We ran DFT-LDA on Ca4P2O in I4/mmm (+0.75% biaxial strain in the (110) plane) and found that its average volume per atom is 20.7 Å3/atom. When Ga8P5As2Sb in No. 160 is calculated with vdW-DF-C09, the average volume per atom is 22.3 Å3/atom. When Pt7NiGe2Si6 in No. 6 (+1.6% strain applied along the [100] axis) is calculated with SevenNet-0 (machine-learned potential), the E(ε) − E(0) is 0.887 meV/atom and the σ (uniaxial, tension positive) is 1.157 GPa. We ran GGA-PBEsol on La3In in P63/mmc (-1.2% biaxial strain in the (10-10) plane) and found that its mean density of states in a window of roughly ±0.2 eV centred on EF is 1.274 states/eV per atom, its E(ε) − E(0) is 1.839 meV/atom and its average in-plane normal stress (+ tensile, − compressive) is -0.875 GPa.